Computed values

Within HSE06 with spin-orbit coupling, Al$_{4}$C$_{2}$SeS (space group I$\bar{4}$) is found to have a linear coefficient of the conduction edge's spin splitting in HSE06 of 0.01 eV Å, a share of Rashba's pattern in the conduction edge's spins in HSE06 of 0.00 %, a valley splitting of the valence edge in HSE06 of 0.000 meV and an excess of the least direct gap over the band gap with spin-orbit coupling in HSE06 of 0.00 eV.